{"compound": "gaseous FeCl(CO)3", "system": "name: tricarbonylchloroiron", "method": "CCSD(T)//ωB97X-D3(BJ)", "remark": "not checked against measurements; a ground state's spin is unsure", "first vertical ionization energy [eV]": 8.64, "vertical electron affinity EA_v [eV]": 1.49}
{"compound": "gaseous Ru(CO)4(py)", "system": "name: tetracarbonyl(pyridine)ruthenium", "method": "PBE0-D3(BJ)//ωB97X-D3(BJ)", "remark": "not checked against measurements", "first vertical ionization energy [eV]": 7.46, "IP_ad [eV]": 6.52, "vertical electron affinity EA_v [eV]": 0.57, "adiabatic electron affinity (AEA) with the anion as a loose complex of fragments [eV]": 1.22, "E(neutral) − E(anion) at the optimised anion geometry (weakly bound fragments) [eV]": 2.72}
{"compound": "gaseous MnCp(CO)2(PF3)", "system": "name: dicarbonyl(cyclopentadienyl)(trifluorophosphine)manganese", "method": "B2GP-PLYP-D3(BJ)//ωB97X-D3(BJ)", "remark": "not checked against measurements; the double hybrid and the other functionals disagree", "first vertical ionization energy [eV]": 8.83, "IP_ad [eV]": 8.73}
{"compound": "gaseous LaCl3(py)", "system": "name: trichloro(pyridine)lanthanum", "method": "PBE0-D3(BJ)//ωB97X-D3(BJ)", "remark": "not checked against measurements", "first vertical ionization energy [eV]": 9.88, "IP_ad [eV]": 9.19, "vertical electron affinity EA_v [eV]": 0.96, "electron affinity (adiabatic) [eV]": 1.52, "anion VDE [eV]": 1.91}
{"compound": "gaseous V(SiMe3)Cl3", "system": "name: trichloro(trimethylsilyl)vanadium", "method": "B2GP-PLYP-D3(BJ)//ωB97X-D3(BJ)", "remark": "not checked against measurements; spin-contaminated", "first vertical ionization energy [eV]": 7.85, "adiabatic ionization potential with rearrangement of the cation [eV]": 6.46, "vertical electron affinity EA_v [eV]": 2.65, "electron affinity (adiabatic) [eV]": 3.27, "anion VDE [eV]": 3.82}
{"compound": "gaseous Mg(NCO)2", "system": "name: bis(isocyanato)magnesium", "method": "B2GP-PLYP-D3(BJ)//ωB97X-D3(BJ)", "remark": "not checked against measurements; this method's vertical and adiabatic electronic energies are in an impossible order, so at least one is poor", "first vertical ionization energy [eV]": 10.59, "IP_ad [eV]": 10.70}
{"compound": "gaseous CoOCl2", "system": "name: dichlorooxocobalt", "method": "r2SCAN-D4//ωB97X-D3(BJ)", "remark": "not checked against measurements; this method's vertical and adiabatic electronic energies are in an impossible order, so at least one is poor", "first vertical ionization energy [eV]": 11.20, "adiabatic ionization potential with rearrangement of the cation [eV]": 11.30}
{"compound": "gaseous MgCp(SiMe3)", "system": "name: (cyclopentadienyl)(trimethylsilyl)magnesium", "method": "ωB97M-V//ωB97X-D3(BJ)", "remark": "not checked against measurements", "first vertical ionization energy [eV]": 8.01, "IP_ad [eV]": 7.35}
{"compound": "gaseous NbF5(SMe2)", "system": "name: (dimethyl sulfide)pentafluoroniobium", "method": "B2GP-PLYP-D3(BJ)//ωB97X-D3(BJ)", "remark": "not checked against measurements", "first vertical ionization energy [eV]": 10.40, "IP_ad (cation is a complex of weakly interacting fragments) [eV]": 9.15, "vertical electron affinity EA_v [eV]": 0.70, "electron affinity (adiabatic) [eV]": 1.48, "anion VDE [eV]": 2.05}
{"compound": "gaseous Pd(MeCp)(allyl)", "system": "name: (allyl)(methylcyclopentadienyl)palladium", "method": "ωB97M-V//ωB97X-D3(BJ)", "remark": "not checked against measurements", "first vertical ionization energy [eV]": 7.06, "IP_ad [eV]": 6.69, "EA_ad (rearranged anion structure) [eV]": 0.50, "vertical detachment energy of the rearranged anion [eV]": 1.19}
{"compound": "gaseous In(SiCl3)Cl2", "system": "name: dichloro(trichlorosilyl)indium", "method": "CCSD(T)//ωB97X-D3(BJ)", "remark": "not checked against measurements", "first vertical ionization energy [eV]": 10.47, "IP_ad [eV]": 9.65, "vertical electron affinity EA_v [eV]": 1.12, "electron affinity (adiabatic) [eV]": 2.39, "anion VDE [eV]": 3.41}
{"compound": "gaseous Y(NH2)(OiPr)2", "system": "name: amidodiisopropoxoyttrium", "method": "r2SCAN-D4//ωB97X-D3(BJ)", "remark": "not checked against measurements", "first vertical ionization energy [eV]": 7.95, "IP_ad [eV]": 7.65, "vertical electron affinity EA_v [eV]": 0.32, "electron affinity (adiabatic) [eV]": 0.52, "anion VDE [eV]": 0.66}
{"compound": "gaseous SbCl3(NMe3)", "system": "name: trichloro(trimethylamine)antimony", "method": "r2SCAN-D4//ωB97X-D3(BJ)", "remark": "not checked against measurements", "first vertical ionization energy [eV]": 8.71, "IP_ad (cation is a complex of weakly interacting fragments) [eV]": 7.57, "electron affinity (adiabatic) [eV]": 1.61, "anion VDE [eV]": 3.25}
{"compound": "gaseous TiH(vinyl)3", "system": "name: hydridotrivinyltitanium", "method": "CCSD(T)//ωB97X-D3(BJ)", "remark": "not checked against measurements", "first vertical ionization energy [eV]": 9.21, "adiabatic ionization potential with rearrangement of the cation [eV]": 5.90, "EA_ad (rearranged anion structure) [eV]": 0.95, "vertical detachment energy of the rearranged anion [eV]": 1.59}
{"compound": "gaseous LaCl2(OSiMe3)", "system": "name: dichloro(trimethylsiloxo)lanthanum", "method": "ωB97M-V//ωB97X-D3(BJ)", "remark": "not checked against measurements", "first vertical ionization energy [eV]": 10.06, "IP_ad [eV]": 8.97, "vertical electron affinity EA_v [eV]": 0.93, "electron affinity (adiabatic) [eV]": 1.06, "anion VDE [eV]": 1.23}
{"compound": "gaseous IrCp(NH3)", "system": "name: ammine(cyclopentadienyl)iridium", "method": "CCSD(T)//ωB97X-D3(BJ)", "remark": "not checked against measurements", "first vertical ionization energy [eV]": 5.69, "IP_ad [eV]": 5.67, "EA_ad (rearranged anion structure) [eV]": 0.35, "vertical detachment energy of the rearranged anion [eV]": 0.90}
{"compound": "gaseous Sc(SMe)3", "system": "name: tris(methanethiolato)scandium", "method": "B2GP-PLYP-D3(BJ)//ωB97X-D3(BJ)", "remark": "not checked against measurements", "first vertical ionization energy [eV]": 8.81, "adiabatic ionization potential with rearrangement of the cation [eV]": 8.02, "vertical electron affinity EA_v [eV]": 0.69, "electron affinity (adiabatic) [eV]": 1.04, "anion VDE [eV]": 1.17}
{"compound": "gaseous Zr(NMe2)3(SMe)", "system": "name: tris(dimethylamido)(methanethiolato)zirconium", "method": "r2SCAN-D4//ωB97X-D3(BJ)", "remark": "not checked against measurements", "first vertical ionization energy [eV]": 7.10, "IP_ad [eV]": 6.79, "electron affinity (adiabatic) [eV]": 0.03, "anion VDE [eV]": 0.47}
{"compound": "gaseous AlH2(NiPr2)", "system": "name: (diisopropylamido)dihydridoaluminium", "method": "CCSD(T)//ωB97X-D3(BJ)", "first vertical ionization energy [eV]": 8.23}
{"compound": "gaseous Ti(NHtBu)(OMe)3", "system": "name: (tert-butylamido)trimethoxotitanium", "method": "ωB97M-V//ωB97X-D3(BJ)", "remark": "not checked against measurements", "first vertical ionization energy [eV]": 8.24, "IP_ad [eV]": 7.37, "electron affinity (adiabatic) [eV]": 0.56, "anion VDE [eV]": 1.32}
{"compound": "gaseous Cr(CO)5(OH2)", "system": "name: aquapentacarbonylchromium", "method": "B2GP-PLYP-D3(BJ)//ωB97X-D3(BJ)", "remark": "not checked against measurements; the double hybrid and the other functionals disagree", "first vertical ionization energy [eV]": 8.51, "IP_ad [eV]": 8.28}
{"compound": "gaseous Ni(dmae)2", "system": "name: bis(2-dimethylaminoethoxo)nickel", "method": "r2SCAN-D4//ωB97X-D3(BJ)", "remark": "not checked against measurements", "first vertical ionization energy [eV]": 5.93, "IP_ad [eV]": 5.73, "electron affinity (adiabatic) [eV]": -0.02, "anion VDE [eV]": 0.50}
{"compound": "gaseous ZnMe2(NCMe)", "system": "name: (acetonitrile)dimethylzinc", "method": "CCSD(T)//ωB97X-D3(BJ)", "remark": "not checked against measurements", "first vertical ionization energy [eV]": 8.57, "IP_ad [eV]": 7.59}
{"compound": "gaseous Y(OH)(OEt)2", "system": "name: diethoxo(hydroxo)yttrium", "method": "ωB97M-V//ωB97X-D3(BJ)", "remark": "not checked against measurements", "first vertical ionization energy [eV]": 9.39, "IP_ad [eV]": 8.59, "vertical electron affinity EA_v [eV]": 0.07, "electron affinity (adiabatic) [eV]": 0.31, "anion VDE [eV]": 0.51}